Simulation summary

Task: estimate the r²SCAN-D4/SMD//B3LYP-D4 result for the aqueous cleavage of the Si-N bond of Si(NH2)2F-N(SiH3)2 (a cluster model of silicon nitride) by H2PO4⁻ (3 further explicit waters, etchant at 1 mol/L, associative path) (remark: this method missed its lab check; the change with temperature is unreliable; probably overstates the barrier, as another protonated group would leave first; ωB97M-V's Si-N barriers are far below those from measured etch rates).
Answer: common logarithm of the transition-state theory (TST) rate per bond per second in 1 molar etchant at 80 °C 6.5 and common logarithm of the transition-state theory (TST) rate per bond per second in 1 molar etchant at 160 °C 6.0

Task: estimate the PBE0-D3(BJ)/SMD//B3LYP-D4 result for the aqueous oxidation of the Ge-Ge bond of GeH(OH)2-GeH3 (a cluster model of germanium) by H2O2 with NH3 (3 further explicit waters, etchant at 1 mol/L, its parts already together, multistep oxidation) (remark: this method missed its lab check; the change with temperature is unreliable; ωB97M-V's barriers for Ge and SiGe are far above those from measured etch rates).
Answer: per-bond log10 TST rate (rate in s⁻¹) for 1 M preassociated etchant at T = 80 °C -2.5

Q: What does ωB97M-V/C-PCM//B3LYP-D4 give for aqueous-phase scission of the silicon–nitrogen bond in SiF3-NHSi(CH3)3 (a molecular model for SiCN) by the HF2⁻ ion (associative pathway, 3 additional explicit waters, etchant concentration 1 mol/L) (remark: this method missed its lab check; the change with temperature is unreliable; ωB97M-V's Si-N barriers are far below those from measured etch rates)?
A: The common logarithm of the transition-state theory (TST) rate per bond per second in 1 molar etchant at 80 °C is 6.1.

Q: What does LC-ωPBE-D3(BJ)/SMD//B3LYP-D4 give for HF-induced Sn–N bond rupture in the oxidized tin nitride surface model Sn(OH)3-NHSn(OH)3 under aqueous conditions (3 extra explicit H2O, [etchant] = 1 M, incoming ligand coordinates to the metal first) (remark: this method missed its lab check; the change with temperature is unreliable; the metal has fewer neighbors than in many solids, so may react far more easily than its film; the metal may hold too few waters; ωB97M-V's barriers on metals are below measured ones; forms with a further bridge, which can be much lower, were left out)?
A: The common logarithm of the transition-state theory (TST) rate per bond per second in 1 molar etchant at 80 °C is 2.1.

Q: What does LC-ωPBE-D3(BJ)/SMD//B3LYP-D4 give for aqueous acid attack by H3O⁺ on cluster-modeled SiO2 (Si(OSiH3)(OH)2-OSiH3) with hydrolytic Si-O bond rupture (associative pathway, 4 additional explicit waters, etchant concentration 1 mol/L) (remark: this method missed its lab check; the change with temperature is unreliable; probably too high, as the hydronium must stay beside the bond)?
A: The common logarithm of the transition-state theory (TST) rate per bond per second in 1 molar etchant at 80 °C is -0.6 and the common logarithm of the transition-state theory (TST) rate per bond per second in 1 molar etchant at 160 °C is -0.2.

Task: estimate the ωB97M-V/C-PCM//B3LYP-D4 result for the aqueous cleavage of the W-O bond of WO2(OH)-OWO2OH (a cluster model of WO3) by acid hydrolysis with H3O⁺ (2 further explicit waters, etchant at 1 mol/L, hydrolysis) (remark: this method missed its lab check; the change with temperature is unreliable; rough, as its top isn't a saddle; the metal has fewer neighbors than in many solids, so may react far more easily than its film; the metal may hold too few waters; ωB97M-V's barriers on metals are below measured ones; forms with a further bridge, which can be much lower, were left out).
Answer: common logarithm of the transition-state theory (TST) rate per bond per second in 1 molar etchant at 80 °C 6.4 and common logarithm of the transition-state theory (TST) rate per bond per second in 1 molar etchant at 160 °C 7.8

Task: estimate the LC-ωPBE-D3(BJ)/SMD//B3LYP-D4 result for silicon–chlorine bond cleavage by HF in aqueous media on a halogen-etched silicon surface modeled as a Si(SiH3)3–Cl cluster (1 explicit waters beyond the reactants, c(etchant) = 1 mol/L, associative) (remark: this method missed its lab check; the change with temperature is unreliable).
Answer: common logarithm of the transition-state theory (TST) rate per bond per second in 1 molar etchant at 80 °C 4.0

Q: What does r²SCAN-D4/SMD//B3LYP-D4 give for Si-O bond breaking by OH⁻ in the water-solvated Si(CH3)F2-OSiH3 cluster model of a low-permittivity organosilicate (associative pathway, 3 additional explicit waters, etchant concentration 1 mol/L) (remark: this method missed its lab check; the change with temperature is unreliable)?
A: The common logarithm of the transition-state theory (TST) rate per bond per second in 1 molar etchant at 80 °C is 6.4.

Q: What does PBE0-D3(BJ)/SMD//B3LYP-D4 give for the aqueous cleavage of the Si-Ge bond of Si(OH)3-Ge(GeH3)3 (a cluster model of SiGe) by F⁻ (3 further explicit waters, etchant at 1 mol/L, associative path) (remark: this method missed its lab check; the change with temperature is unreliable; ωB97M-V's barriers for Ge and SiGe are far above those from measured etch rates)?
A: The common logarithm of the transition-state theory (TST) rate per bond per second in 1 molar etchant at 80 °C is 4.3.

Task: estimate the ωB97M-V/C-PCM//B3LYP-D4 result for the aqueous cleavage of the Si-N bond of Si(OH)3-NH2 (a cluster model of silicon nitride) by HF2⁻ (4 further explicit waters, etchant at 1 mol/L, associative path) (remark: this method missed its lab check; the change with temperature is unreliable; ωB97M-V's Si-N barriers are far below those from measured etch rates).
Answer: common logarithm of the transition-state theory (TST) rate per bond per second in 1 molar etchant at 80 °C 7.0

Task: estimate the PBE0-D3(BJ)/SMD//B3LYP-D4 result for N(CH3)4⁺-assisted Si–Ge cleavage by aqueous OH⁻ in the SiH(GeH3)2-GeH3 model of SiGe (reactants plus 3 explicit H2O, preformed etchant complex conc. 1 M, associative mechanism) (remark: this method missed its lab check; the change with temperature is unreliable; ωB97M-V's barriers for Ge and SiGe are far above those from measured etch rates).
Answer: per-bond log10 TST rate (rate in s⁻¹) for 1 M preassociated etchant at T = 80 °C 3.5

Task: estimate the LC-ωPBE-D3(BJ)/SMD//B3LYP-D4 result for the reaction in which the HF2⁻ anion, accompanied by the NH4⁺ cation, splits the Si–O bond of Si(OSiH3)(CH3)2–OSiH3 (a cluster model of a low-permittivity organosilicate) in water (reactants plus 3 explicit H2O, preformed etchant complex conc. 1 M, associative mechanism) (remark: this method missed its lab check; the change with temperature is unreliable).
Answer: per-bond log10 TST rate (rate in s⁻¹) for 1 M preassociated etchant at T = 80 °C -1.0

Task: estimate the r²SCAN-D4/SMD//B3LYP-D4 result for the aqueous oxidation of the Si-H bond of SiH2(GeH3)-H (a cluster model of SiGe) by ClO⁻ (3 further explicit waters, etchant at 1 mol/L, multistep oxidation) (remark: this method missed its lab check; the change with temperature is unreliable; only the oxidant's O transfer was searched, and its Cl transfer may be much faster).
Answer: common logarithm of the transition-state theory (TST) rate per bond per second in 1 molar etchant at 80 °C 5.2

Task: estimate the LC-ωPBE-D3(BJ)/SMD//B3LYP-D4 result for the attack of the HO2⁻ anion on the Si-N bond of the silicon nitride model cluster Si(NH2)(OH)2-N(SiH3)2 in aqueous solution, cleaving it with the O-O bond of the anion preserved (associative pathway, 3 additional explicit waters, etchant concentration 1 mol/L) (remark: this method missed its lab check; the change with temperature is unreliable; ωB97M-V's Si-N barriers are far below those from measured etch rates).
Answer: common logarithm of the transition-state theory (TST) rate per bond per second in 1 molar etchant at 80 °C 4.2

Q: What does LC-ωPBE-D3(BJ)/SMD//B3LYP-D4 give for the silicon nitride wet-etch step in which aqueous HF with H3PO4 breaks the Si-N bond of the model cluster Si(NHSiH3)(NH2)2-NHSiH3 (reactants plus 3 explicit H2O, preformed etchant complex conc. 1 M, associative mechanism) (remark: this method missed its lab check; the change with temperature is unreliable; probably overstates the barrier, as another protonated group would leave first; ωB97M-V's Si-N barriers are far below those from measured etch rates)?
A: The per-bond log10 TST rate (rate in s⁻¹) for 1 M preassociated etchant at T = 80 °C is 8.0 and the per-bond log10 TST rate (rate in s⁻¹) for 1 M preassociated etchant at T = 160 °C is 9.1.

Q: What does r²SCAN-D4/SMD//B3LYP-D4 give for the oxidation of the Ge-Ge bond in the SiGe cluster model Ge(SiH3)2(OH)-GeH3 by aqueous H2O2 (oxidation in a single elementary step, 1 molar etchant, 3 more waters included explicitly) (remark: this method missed its lab check; the change with temperature is unreliable; another saddle is lower in this method; ωB97M-V's barriers for Ge and SiGe are far above those from measured etch rates)?
A: The common logarithm of the transition-state theory (TST) rate per bond per second in 1 molar etchant at 80 °C is -5.6.

Task: estimate the PBE0-D3(BJ)/SMD//B3LYP-D4 result for the aqueous acid hydrolysis with H3O⁺ of the Hf–O bond of HfF3–OSi(OH)3 (cluster model of Hf silicate) (reactants plus 3 explicit H2O, etchant conc. 1 M, hydrolysis route) (remark: this method missed its lab check; the change with temperature is unreliable; B3LYP-D4 and ωB97M-V disagree, so the saddle may be misplaced; the metal has fewer neighbors than in many solids, so may react far more easily than its film; the metal may hold too few waters; ωB97M-V's barriers on metals are below measured ones; forms with a further bridge, which can be much lower, were left out).
Answer: common logarithm of the transition-state theory (TST) rate per bond per second in 1 molar etchant at 80 °C 8.2 and common logarithm of the transition-state theory (TST) rate per bond per second in 1 molar etchant at 160 °C 9.1

Q: What does LC-ωPBE-D3(BJ)/SMD//B3LYP-D4 give for the cleavage of the Si–O bond by aqueous F⁻ in the SiF3-OSi(OH)3 cluster model of SiO2 (no additional explicit waters, 1 M etchant, associative pathway) (remark: this method missed its lab check; the change with temperature is unreliable; rough, as its top isn't a saddle; with so few waters the barrier may be far off)?
A: The common logarithm of the transition-state theory (TST) rate per bond per second in 1 molar etchant at 80 °C is -8.9.

Task: estimate the PBE0-D3(BJ)/SMD//B3LYP-D4 result for the cleavage of the Ga–N bond by aqueous F⁻ in the Ga(NH2)2(NH3)-NHGa(NH2)2(NH3) cluster model of GaN (3 extra explicit H2O, [etchant] = 1 M, incoming ligand coordinates to the metal first) (remark: this method missed its lab check; the change with temperature is unreliable; the metal has fewer neighbors than in many solids, so may react far more easily than its film; the metal may hold too few waters; ωB97M-V's barriers on metals are below measured ones; forms with a further bridge, which can be much lower, were left out).
Answer: common logarithm of the transition-state theory (TST) rate per bond per second in 1 molar etchant at 80 °C 4.0

Task: estimate the PBE0-D3(BJ)/SMD//B3LYP-D4 result for the aqueous cleavage of the Si-O bond of Si(OH)3-OH by OH⁻ (1 further explicit water, etchant at 1 mol/L, associative path) (remark: this method missed its lab check; the change with temperature is unreliable; with so few waters the barrier may be far off).
Answer: common logarithm of the transition-state theory (TST) rate per bond per second in 1 molar etchant at 80 °C 4.9

Q: What does DLPNO-CCSD(T)/CBS//B3LYP-D4 plus ωB97M-V/SMD solvation give for the cleavage of the Si–O bond of SiH3-OH by F⁻ in water (associative pathway, 3 additional explicit waters, etchant concentration 1 mol/L) (remark: this method missed its lab check; the change with temperature is unreliable; rough, as its top isn't a saddle)?
A: The common logarithm of the transition-state theory (TST) rate per bond per second in 1 molar etchant at 80 °C is -0.5.

Task: estimate the ωB97M-V/C-PCM//B3LYP-D4 result for the aqueous cleavage of the Si-Cl bond of Si(SiH3)3-Cl (a cluster model of silicon after a halogen's etch) by OH⁻ (3 further explicit waters, etchant at 1 mol/L, direct path with no adduct) (remark: this method missed its lab check; the change with temperature is unreliable).
Answer: common logarithm of the transition-state theory (TST) rate per bond per second in 1 molar etchant at 80 °C 6.2

Q: What does r²SCAN-D4/SMD//B3LYP-D4 give for the reaction in water of the H2F3⁻ anion with the silicon nitride model compound Si(NH2)F2-NHSiH3 to break the Si–N bond (associative pathway, 3 additional explicit waters, etchant concentration 1 mol/L) (remark: this method missed its lab check; the change with temperature is unreliable; another path, with a much lower barrier, may be taken instead; ωB97M-V's Si-N barriers are far below those from measured etch rates)?
A: The common logarithm of the transition-state theory (TST) rate per bond per second in 1 molar etchant at 80 °C is 7.6.

Task: estimate the ωB97M-V/C-PCM//B3LYP-D4 result for the aqueous cleavage of the Si-O bond of Si(CH3)(OH)2-OSiH3 (a cluster model of a low-k organosilicate) by acid hydrolysis with H3O⁺ (1 further explicit water, etchant at 1 mol/L, associative path) (remark: this method missed its lab check; the change with temperature is unreliable; with so few waters the barrier may be far off).
Answer: common logarithm of the transition-state theory (TST) rate per bond per second in 1 molar etchant at 80 °C 1.7 and common logarithm of the transition-state theory (TST) rate per bond per second in 1 molar etchant at 160 °C 2.4